Simulation summary

| Formula | Space group | System | Functional | Formation energy from the elements [eV/atom] | observed |
|---|---|---|---|---|---|
| HfTaNbO7 | P1 | spin-unpolarized | r2SCAN+rVV10 | -3.27 | - |
| InNbO3 | I-42d | - | r2SCAN | -2.29 | - |
| NaRhGeO4 | Pmmn | - | r2SCAN | -1.58 | - |
| ordered Cs0.5Rb0.5Au | P-3m1 | - | PBE | -0.26 | - |
| SrScF5 | C2/c | - | r2SCAN | -4.22 | - |
| PbTaO4 | C2/c | - | r2SCAN+rVV10 | -2.36 | - |
| ZnBe4O5 | Cmc21 | - | r2SCAN | -2.67 | - |
| Y2Fe3Os | R-3m | - | PBE | -0.15 | - |
| YOs2B2 | I4/mmm | - | r2SCAN | -0.45 | - |
| ThNTe | P4/nmm | - | r2SCAN+rVV10 | -1.57 | - |
| Tl7Ga2Cl11 | P1 | - | PBE | -1.07 | - |
| copper aluminum disulfide (CuAlS2) | F-43m | - | r2SCAN | -0.84 | - |
| Mg3Ni5Ga2H3 | P4/mmm | - | r2SCAN | -0.28 | - |
| CsNi(CN)2 | C2/m | - | r2SCAN | 0.03 | - |
| potassium bisulfate (KHSO4) | P1 | - | r2SCAN | -1.65 | KHSO4 (Pbca): formation enthalpy -277.1 kcal/mol, or -1.717 eV/atom |
| MoMn | Pm-3m | - | PBE | 0.16 | - |